Within RPBE on r²SCAN geometries, vacancy-assisted Pt migration in Si2W in I4/mmm, no. 139 (on the W sublattice, in a pair with one W vacancy) (remark: not checked against measurements; may not be converged with the cell's size) is found to have a solute–vacancy binding energy (positive = attractive) of 0.41 eV.
gaseous IrO2Cl (name: chlorodioxoiridium) was studied in ωB97M-V//ωB97X-D3(BJ) (remark: not checked against measurements; spin-contaminated), where its vertical electron detachment energy of the anion equals 3.13 eV.
The V_Si defect in zinc blende GeSi (an ordered alloy, charge -3, spin 1/2, about C2v symmetry, nucleus: Ge with 4 Si at 2.40 to 2.41 Å, 4.16 Å from the atom with the most spin, mean of 4 alike) was studied in DD-PBE0 on HSE06 geometries (remark: the isotropic part lacks core polarization), where its isotropic ⁷³Ge hyperfine constant equals -6.20 MHz and its ⁷³Ge axial hyperfine parameter b (defined by A∥ = a + 2b) equals -0.99 MHz.
The reaction H(surface) + HF(g) → F(surface) + H2(g) on 4H-SiC(0001), with one H on each top Si atom, after replacing 9.2 H per nm² by F (simulation cell with a 0.98 nm² cross-section parallel to the surface) was studied in RPBE//r²SCAN+rVV10 (remark: r2SCAN+rVV10 missed its lab check on metals; a rebuilt layer, which a real surface needn't reach; on the hexagonally stacked one of this polytype's two terraces), where its average ΔE of reaction over the coverage range from zero to the present coverage equals -1.08 eV and its coverage-averaged reaction energy, 6.1 nm⁻² → this coverage equals -1.07 eV.